First-principles data

Task: estimate the DFT-r2SCAN result for Y2Rh3Sb (P6_3/mmc).
Answer: shear modulus of elasticity 56.7 GPa, E 150 GPa, Poisson's ratio ν 0.32, theoretical density 8.93 g/cm^3, bulk modulus under hydrostatic loading 143 GPa and elastic anisotropy (universal index) 1.2

Task: estimate the r2SCAN shifted to the HSE06 gap + spin-orbit coupling result for Ca3BiI3 (Pm-3m).
Answer: direct-transition absorption coefficient α(589 nm) 6.7 per μm and ideal PCE at 0.5 μm absorber thickness (direct transitions only) 30.8 %

Task: estimate the r2SCAN+rVV10 result for Ba3GeO (Imma).
Answer: conduction-band density-of-states effective mass 0.33 m_e, effective density of states at the conduction band edge at 300 K 4.8e+18 cm^-3, energy difference between the first and second conduction bands 0.02 eV, hole effective mass m_h* 0.26 m_e, valence band DOS mass 0.35 m_e and hole effective density of states (Nv) at 300 K 5.2e+18 cm^-3

Q: What does DFT-r2SCAN give for Li2Ti2O5 (C2/m)?
A: The E above hull is 75 meV/atom, the E_coh per atom is 5.92 eV atom⁻¹ and the theoretical density is 2.78 g/cm^3.
As measured, Li2Ti2O5 (cubic) has a density of 3.5 g/cm³.

Q: What does DFT-r2SCAN give for Ba8IrIn2 (C2/m)?
A: The magnetic moment per atom is 0.18 μB per atom.

Q: What does DFT-r2SCAN give for Ti5Ga2Si2 (Cmce)?
A: The electric field gradient (EFG) V_zz at gallium nuclei is 7.69 ×10²¹ V/m², the EFG asymmetry parameter η at the Ga site is 0.15, the magnitude of e²qQ/h at the Ga site is 31.8 MHz, the highest zero-field quadrupole resonance frequency of the Ga nuclei is 16.0 MHz, the electric field gradient (EFG) V_zz at silicon nuclei is 1.29 ×10²¹ V/m² and the EFG asymmetry parameter η at the Si site is 0.06.

Task: estimate the DFT-HSE06 result for C28H18Cl6 (P-1).
Answer: calculated E_gap 4.55 eV

Task: estimate the DFT-r2SCAN result for PbTaS2 (P6_3/mmc).
Answer: bulk modulus B_0 78 GPa

Q: What does r2SCAN+rVV10 give for MgCdSe2 (I-42d)?
A: The rate of change of the band gap with pressure is 65.4 meV/GPa, the calculated band gap volume deformation potential is -3.42 eV, the calculated direct-gap volume deformation potential a_V is -3.42 eV and the bulk modulus under hydrostatic loading is 52.2 GPa.

Task: estimate the DFT-r2SCAN result for Bi3(O2)(PO4)3 (C2).
Answer: ⟨V_Bader⟩(Bi) 17.8 Å^3, ⟨V_Bader⟩(P) 2.8 Å^3 and ⟨V_Bader⟩(O) 15.0 Å^3

Task: estimate the DFT-r2SCAN result for MnFeGe (Pnma).
Answer: single-crystal elastic constant C11 207 GPa, single-crystal elastic constant C12 123 GPa, single-crystal elastic constant C13 83.5 GPa, single-crystal elastic constant C22 167 GPa, single-crystal elastic constant C23 115 GPa and single-crystal elastic constant C33 234 GPa

Task: estimate the r2SCAN+rVV10 result for K3SnAs3 (Cm).
Answer: 5s-projected local density of states at the Fermi level per eV per tin atom 0.009, 5p-projected local density of states at the Fermi level per eV per tin atom 0.047, 4s-projected local density of states at the Fermi level per eV per arsenic atom 0.029 and 4p-projected local density of states at the Fermi level per eV per arsenic atom 0.21

Q: What does DFT-r2SCAN give for Ta3VFe2 (P4/mmm)?
A: The shortest Ta–Fe bond length is 2.64 angstrom and the shortest Ta–V bond length is 2.72 angstrom.

Q: What does DFT-r2SCAN give for Tb2Al (Pnma)?
A: The 5d-projected local density of states at the Fermi level per eV per terbium atom is 0.89 and the 3p-projected local density of states at the Fermi level per eV per aluminum atom is 0.35.

Q: What does DFT-r2SCAN give for CuSc5Se4 (I4/m)?
A: The cell volume per atom is 20.1 Å³ per atom.

Task: estimate the DFT-r2SCAN result for EuRuOsP2 (I-4m2).
Answer: unscreened Drude ħω_p 3.63 eV, lowest of the three principal unscreened plasma energies 3.53 eV, lowest-energy plasmon 19.24 eV, opaque-surface solar absorptance α_sol 52 %, VLT (10 nm film) 34 % and energy width ΔE of the hyperbolic window 0.00 eV

Q: What does r2SCAN shifted to the HSE06 gap give for Bi3InMo2O12 (C2/c)?
A: The long-wavelength limit of the optical refractive index n_∞ is 2.26, the ε_inf is 5.10, the RI at 589 nm is 2.35, the optical anisotropy Δn in the long-wavelength limit is 0.058, the Δn at 589 nm is 0.072 and the Abbe number V_d is 20.

Q: What does DFT-r2SCAN give for TaP (I4_1md)?
A: The real part of the dielectric function at 633 nm is 12 and the imaginary permittivity ε″ at 633 nm is 18.

Task: estimate the DFT-r2SCAN result for SrTi2As2O (P4/mmm).
Answer: 4d-projected local density of states at the Fermi level per eV per strontium atom 0.064, 3d-projected local density of states at the Fermi level per eV per titanium atom 0.48, 4s-projected local density of states at the Fermi level per eV per arsenic atom 0.009, 4p-projected local density of states at the Fermi level per eV per arsenic atom 0.17 and 2p-projected local density of states at the Fermi level per eV per oxygen atom 0.024

Task: estimate the r2SCAN+U result for SrGaMoO5 (C2/c).
Answer: electron m* (∥ c) 1.3 m_e, electron effective mass m* parallel to the reciprocal axis a* 2.5 m_e and b-axis electron effective mass 17 m_e

Task: estimate the DFT-r2SCAN result for La2RhAgAu (P2_1/m).
Answer: imaginary part of the interband dielectric function at 0.5 eV 70, imaginary part of the interband dielectric function at 0.75 eV 46, imaginary part of the interband dielectric function at 1 eV 32, imaginary part of the interband dielectric function at 1.25 eV 22, imaginary part of the interband dielectric function at 1.5 eV 22 and imaginary part of the interband dielectric function at 2 eV 15

Task: estimate the DFT-r2SCAN result for Ni7Ga2Ge2 (P-6m2).
Answer: imaginary part of the interband dielectric function at 3 eV 9.3 and imaginary part of the interband dielectric function at 5 eV 10

Q: What does r2SCAN+U give for AgNi2AsO6 (R3)?
A: The ΔH_f is -0.99 eV atom⁻¹.

Task: estimate the r2SCAN + spin-orbit coupling result for CuInGeS4 (I-4).
Answer: energy separation of the spin-split valence bands 0.00 meV, valence-band spin-splitting coefficient α 0.07 eV Å and conduction-band spin splitting 0.00 meV